Li2YO6I (space group R-3), at 8 GPa
functional: HSE06
calculated band gap: 5.16 eV

Li3Lu2ScSe6 (space group P-31m)
functional: Hartree-Fock
calculated band gap: 8.50 eV

TiSi2C3 (space group I-4m2), +1.5% uniaxial strain along [001]
functional: MVS
calculated band gap: 1.22 eV

CuZnIn2 (space group P63/mmc), on the lattice of IrZnIn2
functional: HSEsol
calculated band gap: 0.00 eV